DFT results

With r2SCAN, we obtain for the gallium-magnesium pair (Ga_Zn–Mg_Zn) in InGaZnO4 (P2/m, monoclinic) (net charge +1, row-wise ordering of Ga and Zn atoms) a Bader partial charge q on one gallium atom lying 2.8 Å from the defect center of 1.91 e, a Bader partial charge q on one oxygen atom lying 3.4 Å from the defect center of -1.31 e, a net Bader charge of one oxygen atom located 3.5 Å from the center of the defect, for the lower-valued of 2 kinds of site there of -1.37 e, a partial charge q from Bader analysis of one O atom 3.5 Å away from the defect center, the higher in signed value of 2 types there of -1.30 e, an average net Bader charge of 2 zinc atoms at a distance of 3.6 Å from the defect centre of 1.33 e and an average net Bader charge of 2 gallium atoms at a distance of 4.3 Å from the defect centre of 1.92 e.

Calculations on the reaction Si2H6(g) + H* → SiH3* + SiH4(g) (exchange with a surface group; the molecule's Si atom gives one of its own H atoms to the leaving group, and takes the surface's) at a surface Ge atom on H-covered Ge(111) (1.25 nm² cell) with transition-state theory on ωB97M-V//r2SCAN+rVV10 with a CCSD(T) cluster correction (remark: not checked against measurements; a higher saddle may lie on the way) yield a log₁₀ of the rate of crossing the barrier from the gas, per free site, in s⁻¹, at p = 1 Torr and T = 300 °C of -11.1, a log₁₀ of the rate of crossing the barrier from the gas, per free site, in s⁻¹, at p = 1 Torr and T = 400 °C of -9.0, a log₁₀ of the rate of crossing the barrier from the gas, per free site, in s⁻¹, at p = 1 Torr and T = 500 °C of -7.5, a lg(k/s⁻¹), adsorbed state → TS, at 300 °C of -3.5, a lg(k/s⁻¹), adsorbed state → TS, at 400 °C of -1.2 and a lg(k/s⁻¹), adsorbed state → TS, at 500 °C of 0.5.

With RPBE + transition-state theory with r2SCAN vibrations, we obtain for Al on Pt's site paired with one Pt vacancy in Pt2Al3 (P-3m1) (remark: the same calculation in r2SCAN missed its lab check on diffusion in compounds; a lower path may exist) a log10(D_defect,c / cm² s⁻¹) at 300 °C of -27.2.

With r2SCAN+rVV10, we obtain for the reaction P=O + H2O → P(OH)-OH of one molecule with one P=O bond in PSG with a cation fraction P/(P + Si) of 1/9 (model Si32P4O74) (at one 1.46 Å bond picked as typical, with the attacked P bonded to 4 O, and the double bond's O to 1 P, with the molecule beside it, before it reacts) (remark: the glass is a bond-switching model) a net atomic charge on the attacked P (Bader) of 3.77 e, a Bader atomic charge of O in the double bond of -1.48 e, a QTAIM charge of the molecule's O atom of -1.27 e and a Bader charge of the transferred hydrogen of 0.62 e.

Calculations on a substitutional gold impurity at the silicon site in 4H-SiC (P63mc, hexagonal) (4H polytype, hexagonal silicon site, q = -1, 2 unpaired spins) with r2SCAN (remark: the force constants are rough; sensitive to a small gap between the defect's levels) yield a bond-stretching force constant k between Au and its nearest C neighbor of 8.2 eV/Å² and an Au–C stretching force constant for the 2nd to 4th nearest C atoms of 6.6 eV/Å².

Calculations on the gas-phase reaction [Sn(OiPr)2]2 → 2 Sn(OiPr)2 with a collision-limit estimate on ωB97M-V//PBE0-D3(BJ) (remark: not checked against measurements) yield an upper limit of log10 k∞ (k∞ in s⁻¹) at 200 °C of 1.9, an upper limit of log10 k∞ (k∞ in s⁻¹) at 300 °C of 5.3 and an upper limit of log10 k∞ (k∞ in s⁻¹) at 400 °C of 7.6.

With r2SCAN-D4//ωB97X-D3(BJ), we obtain for gaseous Hf(OiPr) (name: isopropoxohafnium) (remark: not checked against measurements) a first vertical ionization energy of 6.10 eV and an IE_ad of 5.93 eV.

With harmonic transition-state theory on r2SCAN+rVV10//rev-vdW-DF2, we obtain for the reaction CHNH* → CNH* + H* on Si-terminated Mo3Si(110) (remark: the same calculation in rev-vdW-DF2 missed its lab check on barriers) a 200 °C forward rate constant, log10(k/s⁻¹) of 1.9, a 300 °C forward rate constant, log10(k/s⁻¹) of 3.9, a 400 °C forward rate constant, log10(k/s⁻¹) of 5.4 and a common logarithm of the rate constant of the back reaction in s⁻¹ per site, at 300 °C and unit coverages of 7.6.

With r2SCAN on r2SCAN+rVV10 geometries, we obtain for an F atom (in F5Mo; bonded to Mo) of reacted MoF6 (split into F5Mo (on Al and Ru) and F (on Al and Ru)) on pristine RuAl (110) facet (adsorbed at a surface density of 1.00 × 10¹⁴ per cm²) (remark: other products may be lower) a ground-state QTAIM charge of F of -0.59 e, a QTAIM charge of F in the presence of the core hole, including the hole's charge of 0.02 e and an adsorbate Bader electron gain in the core-hole state (overstates charge transfer) of 0.75.

With DD-r2SCAN, we obtain for the beryllium-vacancy pair (Be_Al–V_Al) in 2H-AlN (overall spin moment 0 μB when the defect charge is -2, 1 μB when it is -3) (remark: the spin is unsure; may be a broken-symmetry spin state; the pair isn't bound at some charges) a configuration-coordinate difference ΔQ between the q = -2 and q = -3 equilibrium geometries of 1.31 amu^½ Å and a ΔR_max between charge states -2 and -3 of 0.13 Å.

With B2GP-PLYP-D3(BJ)//ωB97X-D3(BJ), we obtain for the reaction LuBr2(g) → LuBr(g) + Br(g) (remark: not checked against measurements) a ΔE_diss(0 K) of 3.75 eV.

With r2SCAN+rVV10, we obtain for a 6-atom Nb cluster on monolayer MoS2 (lowest form found, unreacted with the surface) (remark: this method missed its lab check; rests on an intact structure that is metastable against reacting with the surface) an E_detach (one atom to an isolated adatom) of 3.06 eV, a ΔE of fission into supported clusters of size 4 and 2 of 3.59 eV and a ΔE of fission into supported clusters of size 3 and 3 of 3.12 eV.